SevenNet-0 (machine-learned potential) predicts that SnHfO4 (Pnc2) has an E_f of -2.62 eV/atom.
DFT (PBEsol) predicts that TaNbSe5 (Amm2) has an E_f of -0.38 eV/atom.
PBE+D3(BJ) gives InGaS2 (Pm) an E_f of -0.64 eV/atom.
DFT (PBEsol) predicts that Ge5C3 (P-43m) has an E_f of 0.60 eV/atom.
r2SCAN meta-GGA predicts that LuScTa2O8 (P2) has an E_f of -3.52 eV/atom.
DFT (PBEsol) predicts that Pt2CuIn (P4/mmm) has an E_f of -0.37 eV/atom.
PET-OMat-S (machine-learned potential) gives AlAsSe2Te2 (P-6m2) (remark: doubtful: it includes the strain energy of another functional's geometry) an E_f of -0.08 eV/atom.
DFT (PBEsol) predicts that MoSiC2 (P3m1) (remark: doubtful: it includes the strain energy of another functional's geometry) has an E_f of 0.20 eV/atom.
DFT (PBE) gives Ba3CaH8 (Pm-3m) an E_f of -0.47 eV/atom.
RPBE predicts that Be2Cd2HgSe5 (P3m1) (remark: doubtful: it includes the strain energy of another functional's geometry) has an E_f of -0.44 eV/atom.
DFT (PBE) predicts that WVO4 (P2/c) has an E_f of -2.11 eV/atom.
When Cu3Zn (phase not stated) is measured, the formation enthalpy is -30.1 kJ/mol (298 K). DFT-LDA predicts that Cu3Zn (R-3m) has an E_f of -0.03 eV/atom.
revPBE gives CeVO4 (I41/amd) (remark: doubtful: it includes the strain energy of another functional's geometry) an E_f of -2.80 eV/atom.
DFT (PBEsol) predicts that Pb2ZrTaO6 (Fm-3m) has an E_f of -2.34 eV/atom.
PET-OMAD-S (machine-learned potential) gives Ga4AlAs5 (R3m) an E_f of -0.33 eV/atom.
BLYP+D3 predicts that NaMg4LaBi4 (P2/m) has an E_f of -0.62 eV/atom.
DFT (PBE) predicts that WIr3O8 (Cmmm) has an E_f of -1.09 eV/atom.
Experimentally, InP (F-43m) has a formation enthalpy of -88.7 kJ/mol (298 K). r2SCAN meta-GGA gives wurtzite indium monophosphide (remark: doubtful: it includes the strain energy of another functional's geometry) an E_f of -0.37 eV/atom.
PBEsol+D3 gives Cu2PBr (P3m1) (remark: doubtful: it includes the strain energy of another functional's geometry) an E_f of -0.08 eV/atom.
DFT (PBEsol) predicts that Li2BiNbO6 (P4/m) has an E_f of -1.82 eV/atom.
DFT (PBE) gives InBAsSb (R3m) an E_f of 0.22 eV/atom.
PET-OMAD-S+D3(BJ) (machine-learned potential) predicts that Hf2Si3C5 (P3m1) has an E_f of -0.10 eV/atom.
DFT (PBEsol) gives Zn6PAs3 (R-3m) an E_f of 0.06 eV/atom.
DFT (PBEsol) predicts that BaPbTi2O6 (Fm-3m) has an E_f of -2.76 eV/atom.